Relaxed structures from a DFT study of these cases:
- bulk polar (Pca21) Hf0.5Zr0.5O2; ordered alloy, stress-free
- bulk hcp Ru; stress-free
- a shorted capacitor of polar (Pca21) Hf0.5Zr0.5O2 (111) between Ru(0001) electrodes; 6 cation planes thick, ordered alloy, hcp Ru strained to fit the film, abrupt single-domain model

They can include metastable forms, forms that only their symmetry keeps from distorting, and reference structures, such as a clean host or a free molecule. Many lattices were held, and may come from another functional. Learned potentials proposed many of the starting structures, and made any amorphous part.

A periodic stack of film and electrode (12 Hf, 49 O, 42 Ru and 12 Zr atoms), relaxed in r2SCAN+rVV10 with its third lattice vector free:
115
Lattice="-3.4862 6.227 0 -7.2698 0 0 2.4231 0.6726 31.0245" pbc="T T T"
Zr -6.907 6.122 0.037
Zr -4.764 3.09 0.145
Hf -8.433 3.196 0.173
O -6.55 3.968 0.444
O -2.824 1.992 0.658
O -7.371 1.352 1.011
O -8.756 5.385 1.11
O -4.043 4.762 1.305
O -4.952 2.185 2.028
O -6.442 6.104 2.121
O -8.504 3.202 2.39
Hf -2.975 1.982 2.791
Zr -6.806 1.96 2.932
Zr -8.131 5.277 3.096
Hf -4.657 5.228 3.157
O -10.004 6.128 3.362
O -6.404 3.987 3.63
O -1.394 1.008 3.8
O -3.433 3.637 3.918
O -4.09 0.935 4.187
O -6.535 1.906 5.215
O -8.254 5.008 5.252
O -4.956 5.099 5.356
Hf -6.585 3.855 5.799
Zr -3.023 4.034 5.912
Hf -4.897 0.798 6.033
Zr -1.119 0.827 6.043
O -1.562 2.738 5.954
O -2.863 5.967 6.586
O -4.65 2.879 6.657
O -3.003 0.414 6.831
O -7.135 4.098 7.735
O -0.611 1.288 8.071
O -5.062 0.87 8.247
O -2.689 3.939 8.154
O -4.867 5.023 8.69
Hf -2.92 5.917 8.811
Zr -6.676 5.957 8.845
Zr -4.588 2.929 8.885
Hf -1.059 2.987 9.062
O -2.887 1.746 9.458
O -8.352 5.087 9.803
O -6.373 2.686 9.897
O -3.492 6.347 10.693
O -3.98 3.505 10.88
O -6.194 5.956 11.045
O -1.25 2.963 11.193
O -4.87 0.899 11.691
Hf -2.941 1.78 11.661
Zr -6.692 1.824 11.811
Zr -8.043 5.021 11.913
Hf -4.535 5.078 12.045
O -6.296 3.843 12.483
O -1.188 0.971 12.769
O -2.583 4.923 12.868
O -3.601 2.414 13.456
O -7.351 5.633 13.868
O -6.275 1.813 13.971
O -4.71 5.117 14.236
O -1.04 3.136 14.547
Hf -6.41 3.883 14.656
Zr -0.755 0.919 14.848
Zr -2.919 3.89 14.789
Hf -4.57 0.988 14.868
O -2.432 5.982 15.452
O -2.654 1.28 15.556
O -4.725 3.005 15.597
Ru -9.116 6.244 17.517
Ru -2.834 0.992 17.581
Ru -0.298 1.929 17.629
Ru -4.953 2.83 17.618
Ru -7.008 4.531 17.606
Ru -4.368 5.433 17.65
Ru -2.284 3.671 17.681
Ru -4.476 1.265 19.602
Ru -5.927 5.716 19.649
Ru -3.295 6.626 19.645
Ru -1.838 2.152 19.675
Ru -6.512 3.074 19.679
Ru -3.873 3.943 19.675
Ru -1.255 4.844 19.673
Ru -2.927 0.983 21.748
Ru -4.944 2.753 21.748
Ru -1.741 6.336 21.747
Ru -0.29 1.875 21.759
Ru -2.325 3.652 21.763
Ru -6.981 4.55 21.771
Ru -4.364 5.436 21.755
Ru -4.464 1.247 23.897
Ru -1.837 2.16 23.898
Ru -6.523 3.043 23.894
Ru -3.863 3.944 23.888
Ru -1.28 4.825 23.908
Ru -5.909 5.725 23.89
Ru -3.294 6.608 23.891
Ru -4.951 2.765 25.923
Ru -2.901 0.989 26.005
Ru -0.324 1.841 26.036
Ru -2.325 3.643 26.046
Ru -7 4.538 25.991
Ru -4.338 5.428 26.006
Ru -1.747 6.298 26.029
Ru 0.818 3.032 27.95
Ru -4.473 1.313 27.981
Ru -3.954 3.884 28
Ru -5.9 5.701 27.969
Ru -1.911 2.124 28.114
Ru -1.196 4.79 28.066
Ru -3.22 6.588 28.09
O -5.143 2.852 29.55
O -5.886 5.624 29.924
O -0.816 4.644 30.101
O -2.705 6.641 30.13
O -2.525 1.879 30.262
Hf -7.871 6.66 30.856
